Simulation summary

r2SCAN on HSE06 geometries predicts that the Si-F pair (Si_Hf–F_O) in HfSiO4 (I4_1/amd, tetragonal) (charge 0, spin 1/2, about C1 symmetry, nucleus: O with 2 Si at 1.66 to 1.74 Å and 1 Hf at 2.35 Å, 1.74 Å from the atom with the most spin) (remark: in a test radical the isotropic part was over 25% off the all-electron value) has an isotropic ¹⁷O hyperfine constant A_iso of -79.0 MHz and an A_dip(¹⁷O) (A∥ = A_iso + 2A_dip) of -8.10 MHz.
DD-PBE0 on HSE06 geometries predicts that the Ta-Si pair (Ta_Zr–Si_Zr) in monoclinic ZrO2 (charge 0, spin 1/2, about C1 symmetry, nucleus: O with 3 Zr at 2.08 to 2.14 Å, 2.79 Å from the atom with the most spin) (remark: this charge is never the stable one) has an isotropic ¹⁷O hyperfine constant A_iso of -45.8 MHz, an A_dip(¹⁷O) (A∥ = A_iso + 2A_dip) of -4.64 MHz, a ¹⁷O nuclear quadrupole coupling e²Qq/h of 0.84 MHz and an atomic spin population (Voronoi partitioning) of 0.052 electrons.
hybrid DFT (HSE06) gives the H-Al pair (H_i–Al_Zr) in ordered Hf0.5Zr0.5O2 (Pc, monoclinic) (polar orthorhombic phase, Hf and Zr in alternate (001) planes, charge -1, spin 1/2, about C1 symmetry, nucleus: O with 1 H at 0.98 Å, 1 Al at 1.94 Å, 1 Zr at 2.39 Å and 1 Hf at 2.40 Å, 2.39 Å from the atom with the most spin) (remark: this charge is never the stable one) an isotropic ¹⁷O hyperfine constant A_iso of -22.8 MHz, an A_dip(¹⁷O) (A∥ = A_iso + 2A_dip) of -0.71 MHz, a ¹⁷O nuclear quadrupole coupling e²Qq/h of -5.01 MHz, an electric field gradient asymmetry parameter of 0.79, an atomic spin population (Voronoi partitioning) of 0.043 electrons and a site-projected net spin of s character (PAW sphere) of 0.002 electrons.
hybrid DFT (HSE06) gives the O-Nb pair (O_i–Nb_Hf) in monoclinic HfO2 (P2_1/c, monoclinic) (charge 0, spin 1/2, about C1 symmetry, nucleus: O with 3 Hf at 2.04 to 2.16 Å, 2.55 Å from the atom with the most spin) (remark: this charge is never the stable one) an isotropic ¹⁷O hyperfine constant A_iso of -7.43 MHz, an A_dip(¹⁷O) (A∥ = A_iso + 2A_dip) of -5.32 MHz, a ¹⁷O nuclear quadrupole coupling e²Qq/h of 0.98 MHz, an electric field gradient asymmetry parameter of 0.88, an atomic spin population (Voronoi partitioning) of 0.029 electrons and a site-projected net spin of s character (PAW sphere) of 0.001 electrons.
DD-PBE0 on HSE06 geometries gives the F-Ca pair (F_O–Ca_Al) in α-Al2O3 (R-3c, rhombohedral) (charge -1, spin 1/2, about C1 symmetry, nucleus: O with 4 Al at 1.86 to 1.98 Å, 1.91 Å from the atom with the most spin) (remark: this charge is never the stable one) an isotropic ¹⁷O hyperfine constant A_iso of -54.8 MHz, an A_dip(¹⁷O) (A∥ = A_iso + 2A_dip) of -3.45 MHz, a ¹⁷O nuclear quadrupole coupling e²Qq/h of 2.33 MHz and an atomic spin population (Voronoi partitioning) of 0.029 electrons.
r2SCAN on HSE06 geometries gives the Si-Al pair (Si_Ge–Al_Ge) in rutile GeO2 (P4_2/mnm, tetragonal) (charge 0, spin 1/2, about Cs symmetry, nucleus: O with 1 Si at 1.78 Å and 2 Ge at 1.89 to 1.95 Å, 2.54 Å from the atom with the most spin, mean of 2 alike) (remark: in a test radical the isotropic part was over 25% off the all-electron value) an isotropic ¹⁷O hyperfine constant A_iso of -4.43 MHz and an A_dip(¹⁷O) (A∥ = A_iso + 2A_dip) of -6.88 MHz.
DD-PBE0 on HSE06 geometries gives the S-C pair (S_O–C_Si) in low quartz (SiO2) (charge -1, spin 1/2, about C1 symmetry, nucleus: O with 1 C at 1.33 Å and 1 Si at 1.60 Å, 1.33 Å from the atom with the most spin) (remark: a lower, rearranged state exists) an isotropic ¹⁷O hyperfine constant A_iso of -70.4 MHz, an A_dip(¹⁷O) (A∥ = A_iso + 2A_dip) of -14.0 MHz, a ¹⁷O nuclear quadrupole coupling e²Qq/h of -10.5 MHz and an atomic spin population (Voronoi partitioning) of 0.081 electrons.
r2SCAN on HSE06 geometries gives the Al-Al pair (Al_Si–Al_Si) in ZrSiO4 (I4_1/amd, tetragonal) (charge -1, spin 1/2, about Cs symmetry, nucleus: O with 1 Al at 1.81 Å and 2 Zr at 2.22 to 2.34 Å, with the most spin) (remark: this charge is never the stable one; in a test radical the isotropic part was over 25% off the all-electron value) an isotropic ¹⁷O hyperfine constant A_iso of -76.3 MHz and an A_dip(¹⁷O) (A∥ = A_iso + 2A_dip) of -97.8 MHz.